Simulation summary

Calculations on Na$_2$AlInSi$_4$O$_{12}$ [C2] ((001) biaxial strain, ε = +2.4%) with DFT-PBE yield a volume of 12 A^3/atom.

Calculations on CdMg$_2$SeTe$_2$ [P3m1] with DFT-PBE yield a volume of 32 A^3/atom.

With DFT-r2SCAN, we obtain for rock-salt InSb [Fm-3m] a DOS within ~0.2 eV of E$_F$ of 0.608 states/eV per atom and a ⟨v$_F$⟩ of 9.790 10⁵ m/s.

With PBE+D3(BJ), we obtain for WHf$_2$TiS$_5$Se$_3$ [Pm] an enthalpy of formation of -1.1 eV/atom.